DFT results

Calculations on CaLaAgZn in F-43m with DFT-r2SCAN yield a lanthanum 5d occupation number per atom of 3.0, a band center ε_5d − E_F of occupied La states of -1.48 eV, a lanthanum 4f occupation number per atom of 0.1, a band center ε_4f − E_F of occupied La states of -1.26 eV, a silver 4d occupation number per atom of 9.8 and a band center ε_4d − E_F of occupied Ag states of -4.94 eV.
With DFT-r2SCAN, we obtain for Au₆Ca₂In in P3̄m1 a hyperbolic bandwidth of 0.00 eV and a mean imaginary dielectric constant ε₂ due to interband transitions at wavelengths of 800 to 2500 nm of 49.
With DFT-r2SCAN, we obtain for AuCu₃Zn₆ in P2₁/m a Bader partial charge averaged over Cu sites of -0.14 e, a Bader partial charge averaged over Au sites of -0.70 e and a Bader partial charge averaged over Zn sites of 0.19 e.
With r²SCAN+rVV10, we obtain for Sb₂SrTe₄ in Cmcm an effective mass of electrons of 0.17 m₀.
Calculations on the 193Ir Mössbauer spectrum of NiIr2Pt in Pmm2 with DFT-r2SCAN yield a ⟨δ⟩ relative to Ir metal of 0.22 mm/s.
Calculations on Ga₄LiMg in P6̄m2 with DFT-r2SCAN yield an average volume of lithium atoms by Bader partitioning of 3.8 Å^3, an average volume of magnesium atoms by Bader partitioning of 6.7 Å^3 and an average volume of gallium atoms by Bader partitioning of 24.0 Å^3.
With DFT-r2SCAN, we obtain for niobium digermanide in I4/mmm a DOS at E_F of 0.29 per eV per atom.
With r²SCAN + spin-orbit coupling, we obtain for Sn5(BF4)F9 in P21/c a valence-band spin splitting of 0.00 meV, a valence-band spin-splitting coefficient α of 0.00 eV Å, a conduction band spin-splitting energy of 0.00 meV and a spin-splitting parameter α of the conduction band of 0.00 eV Å.
Calculations on B₂HoIr₃ in P6/mmm with DFT-r2SCAN yield an interband part of Im ε(ω) at a photon energy of 3 eV of 18 and an interband part of Im ε(ω) at a photon energy of 5 eV of 10.
With r²SCAN+rVV10, we obtain for BiGaS₆Y₂ in P2₁/m a V_zz at the Bi nucleus of -16.8 ×10²¹ V/m², an EFG asymmetry parameter η at the Bi site of 0.97, a modulus of the bismuth nuclear quadrupole coupling e²Qq/h of 172 MHz, a highest-frequency Bi NQR line of 26.3 MHz, a V_zz at the Ga nucleus of 3.89 ×10²¹ V/m² and an EFG asymmetry parameter η at the Ga site of 0.77.
With DFT-r2SCAN, we obtain for Ni12SiB5 in Immm an elastic stiffness C11 of 392 GPa, an elastic stiffness C12 of 171 GPa, an elastic stiffness C13 of 191 GPa, an elastic stiffness C22 of 390 GPa, an elastic stiffness C23 of 169 GPa and an elastic stiffness C33 of 404 GPa.
With r²SCAN+rVV10, we obtain for AgLaS₃Sr in Pnma an E_hull of 70 meV atom⁻¹, a cohesive energy E_c of 4.96 eV per atom and a mass density of 4.73 g/cm^3.
Calculations on ClCsN in P2₁/c with r²SCAN+rVV10 shifted to the HSE06 gap yield a direct absorption onset at α = 1 μm⁻¹ of 5.46 eV, a calculated E_onset − E_g of 0.07 eV, a direct absorption onset at α = 10 μm⁻¹ of 7.30 eV, a direct-transition absorption coefficient α(589 nm) of 0.00 per μm and a maximum theoretical PV efficiency for a 0.5-micrometer-thick absorber (direct absorption only) of 0.0 %.
With DFT-HSE06, we obtain for C₃H₈ClNO₄ in P2₁/c a calculated minimum vertical gap between the valence and conduction bands of 8.24 eV and a calculated band gap with SOC of 8.17 eV.
With r²SCAN+rVV10, we obtain for Ca₂Sb₂Sr in P3̄m1 a bandgap pressure coefficient α_P of -63.8 meV/GPa, a calculated volumetric deformation potential of the energy gap of 2.10 eV, a calculated direct-gap volume deformation potential a_V of -0.20 eV and a bulk modulus of 32.9 GPa.
Calculations on Co₈La₃Mn in R3m with DFT-r2SCAN yield a V_zz at the Mn nucleus of 1.57 ×10²¹ V/m², an EFG asymmetry parameter η at the Mn site of 0.00, a modulus of the manganese nuclear quadrupole coupling e²Qq/h of 12.6 MHz and a highest-frequency Mn NQR line of 3.77 MHz.
Calculations on H₉Ir₂Li₃ in P6₃/mmc with DFT-HSE06 yield a calculated bandgap of 2.9 eV.
Calculations on Hg4CdAs2I4 in P21 with r²SCAN+rVV10 shifted to the HSE06 gap yield a zero-frequency electronic refractive index of 2.61, a high-frequency dielectric constant of 6.79, a refractive index at 589 nm of 2.96, a Δn (long-wavelength limit) of 0.071, a Δn(589 nm) of 0.112 and a direct absorption onset at α = 1 μm⁻¹ of 1.87 eV.
With DFT-r2SCAN, we obtain for In₃Ir₂Mg₃Pt in P6̄2m an interband part of Im ε(ω) at a photon energy of 3 eV of 9.6 and an interband part of Im ε(ω) at a photon energy of 5 eV of 8.7.
With DFT-r2SCAN, we obtain for AgCuIr in P4/nmm an average volume of iridium atoms by Bader partitioning of 15.3 Å^3, an average volume of copper atoms by Bader partitioning of 11.3 Å^3 and an average volume of silver atoms by Bader partitioning of 16.3 Å^3.
With DFT-r2SCAN, we obtain for GeMgRa in P4/nmm a minimum Mg–Ge interatomic distance of 2.86 Å and a minimum Ra–Ge interatomic distance of 3.54 Å.
With DFT-r2SCAN, we obtain for Ag₂Ga₃Zn₆ in P1̄ an elastic stiffness C44 of 37.0 GPa, an elastic stiffness C55 of 14.8 GPa, an elastic stiffness C66 of 19.6 GPa, an elastic stiffness C14 of -0.6 GPa, an elastic stiffness C15 of 6.0 GPa and an elastic stiffness C16 of 10.6 GPa.
With DFT-r2SCAN, we obtain for CaO₆Rh₂Te in R3 a rhodium 4d occupation number per atom of 7.3, a rhodium 4d band centre (filled states only, valence band top at zero) of -2.59 eV, a tellurium 5s occupation number per atom of 1.5, a tellurium 5s band centre (filled states only, valence band top at zero) of -9.71 eV, a tellurium 5p occupation number per atom of 1.9 and a tellurium 5p band centre (filled states only, valence band top at zero) of -5.65 eV.
Calculations on Sr2Ca3LaTe6 in C2/m with r²SCAN+rVV10 yield a DOS at E_F of 0.25 per eV per atom.
With r²SCAN+U, we obtain for AlO₄VZn in Imma a volume per atom of 10 Å³ per atom.
Calculations on BaBr₂CN₂Sr in Cm with r²SCAN shifted to the HSE06 gap yield a direct absorption onset at α = 1 μm⁻¹ of 5.52 eV, a calculated E_onset − E_g of 0.48 eV, a direct absorption onset at α = 10 μm⁻¹ of 5.62 eV, a direct-transition absorption coefficient α(589 nm) of 0.00 per μm and a maximum theoretical PV efficiency for a 0.5-micrometer-thick absorber (direct absorption only) of 0.0 %.
Calculations on CoF₆Li₄ in Cmcm with DFT-HSE06 yield a calculated minimum vertical gap between the valence and conduction bands of 5.44 eV.
Calculations on AsO₆Rh₂ in Pnnm with DFT-r2SCAN yield a ΔH_f of -1.0 eV per atom.
With DFT-r2SCAN, we obtain for CLa₂Si₂W₂ in C2/m a volume-normalised absorption cross-section of a small spherical particle in water over 400–700 nm of 13 μm²/μm³ and a volume-normalised absorption cross-section of a small spherical particle in water over 700–1350 nm of 5.0 μm²/μm³.
With DFT-r2SCAN, we obtain for C₂GaHf₄Sn in P6̄m2 a Re ε_r at 633 nm wavelength of -0.70 and an imaginary permittivity ε″ at 633 nm of 18.
With r²SCAN+U+rVV10, we obtain for Cs₂I₄Mn in P2₁/m a b-axis hole mass m_h,b of 0.55 m₀, a m* of holes at 9° from the a-axis of 8.5 m₀ and a m_h* (9° from c*) of 18 m₀.
Calculations on La6YSe8 in Fm-3m with r²SCAN+rVV10 (remark: metallic, and in good metals electrons carry most of the heat) yield a Pugh's ductility index (B/G) of 1.92, a longitudinal sound velocity v_L of 4.35 km s⁻¹, a speed of sound (transverse waves) of 2.41 km s⁻¹, an average sound speed v_avg of 2.68 km s⁻¹, a T_Debye of 259 K and a minimum lattice thermal conductivity of 0.54 W/(m K).